Simulation summary

Q: What does HSE06+D3(BJ) give for Te5S in P1, triclinic (remark: doubtful: the cell and its end members may not have kept one structure)?
A: The alloy formation energy referenced to the P3221 phases of sulfur and tellurium is 37.66 meV per atom.